Formula	Symmetry	Method	Mean electron effective mass [m_e]
Fr2GeS3	C2/m	r²SCAN+rVV10	1.80
SrInBr2Cl	#11	r²SCAN+rVV10	1.20
cobalt chromium fluoride (CoCrF<sub>5</sub>)	Immm	r²SCAN+U	2.40
Na<sub>3</sub>Li(NO<sub>3</sub>)<sub>4</sub>	R32	DFT (r2SCAN)	2.00
Tl<sub>2</sub>TiTe<sub>3</sub>O<sub>12</sub>	C2	DFT (r2SCAN)	0.66
thallium uranium oxide (Tl<sub>6</sub>UO<sub>6</sub>)	R-3	DFT (r2SCAN)	7.50
C<sub>14</sub>H<sub>13</sub>NO	Pc	r²SCAN+rVV10	2.40
Na<sub>2</sub>Ni(SeO<sub>3</sub>)<sub>2</sub>	P-3	r²SCAN+U	5.50
MnPo<sub>2</sub>O<sub>6</sub>	P2<sub>1</sub>/c	r²SCAN+U	1.20
lithium indium oxide (Li<sub>5</sub>InO<sub>4</sub>)	P2/m	DFT (r2SCAN)	0.54
rubidium bismuth bromide (RbBiBr<sub>4</sub>)	C2/c	r²SCAN+rVV10	3.40
stannous bromide (SnBr<sub>2</sub>)	P6<sub>3</sub>/m	r²SCAN+rVV10	0.65
barium strontium bismuth selenide (Ba<sub>2</sub>Sr<sub>2</sub>Bi<sub>2</sub>Se)	I4/mmm	r²SCAN+rVV10	0.31
francium cobalt iron fluoride (FrCoFeF<sub>6</sub>)	Imma	r²SCAN+U	11.00
C16H16O7	Fdd2	r²SCAN+rVV10	3.60
lithium thallium manganese chloride (Li<sub>2</sub>TlMnCl<sub>8</sub>)	P-1	r²SCAN+U	1.50
CaCoTeO<sub>5</sub>	C2/c	r²SCAN+U	0.50
cesium barium iodide (Cs<sub>2</sub>BaI<sub>4</sub>)	C2/m	r²SCAN+rVV10	0.65
Y3(SeO3)4F	P63	DFT (r2SCAN)	9.30
C<sub>2</sub>H<sub>5</sub>K<sub>2</sub>NO<sub>5</sub>S<sub>2</sub>	P2<sub>1</sub>/c	r²SCAN+rVV10	3.20
potassium copper hydride (K<sub>3</sub>CuH<sub>4</sub>)	Pmmn	DFT (r2SCAN)	0.72
strontium manganese tin oxide (Sr<sub>2</sub>Mn<sub>2</sub>SnO<sub>8</sub>)	C2/m	r²SCAN+U	2.40
MnP2O7	P21	r²SCAN+U	4.50
Cs<sub>2</sub>Sr(CO<sub>3</sub>)<sub>2</sub>	R-3m	DFT (r2SCAN)	0.95